First-principles data

* IrTe6Br3 [No. 167], gap: HSE06, wavelength: 589, thickness: 500: PBE with spin-orbit coupling, by independent particles and with the shift to HSE06's gap, at long wavelengths long-wavelength refractive index (IPA + SOC) 3.44, independent-particle birefringence in the long-wavelength limit including SOC 0.361
* MgInGaTe4 [No. 82], gap: HSE06, wavelength: 589, thickness: 500: PBE with spin-orbit coupling, by independent particles and with the shift to HSE06's gap, at long wavelengths long-wavelength refractive index (IPA + SOC) 2.82, independent-particle birefringence in the long-wavelength limit including SOC 0.013
* demicheleite-(Cl) (bismuth thiochloride), gap: HSE06, wavelength: 900, thickness: 500: PBE with spin-orbit coupling, by independent particles and with the shift to HSE06's gap, at long wavelengths long-wavelength refractive index (IPA + SOC) 2.91, independent-particle birefringence in the long-wavelength limit including SOC 0.256